Calculated properties

monoclinic hafnium oxide, B at an interstitial site (Bᵢ), net spin 0 μB at charge -1 and 1 μB at charge -2 | HSE06 + one-dimensional multiphonon theory (remark: one charge is never the lowest (negative U); such values missed their lab check badly, and real capture can be far faster) | electron trapping cross-section at 300 K, direct multiphonon mechanism, trap charge -1 before capture: 1.6e-18 cm² | electron trapping cross-section at 150 K, direct multiphonon mechanism, trap charge -1 before capture: 4.5e-20 cm² | electron trapping cross-section at 450 K, direct multiphonon mechanism, trap charge -1 before capture: 8.1e-18 cm² | electron capture coefficient C_n at 300 K by direct multiphonon capture, initial charge state -1: 1.5e-11 cm³/s | E_a of the electron capture cross section around 300 K, defect initially in charge state -1: 0.12 eV